First-principles data

| compound | symmetry | case | functional | result |
|---|---|---|---|---|
| Pd3Co2In2 | C2/m | -1.5% biaxial strain in the (100) plane | PET-OMat-S (machine-learned potential) | E_strain 2.688 meV atom⁻¹; mean in-plane normal stress in the tension-positive convention -1.916 GPa |
| CoNi5Si3 | I-4m2 | on the lattice of CoPt5Si3 | PET-OMat-S (machine-learned potential) | B0 55 GPa |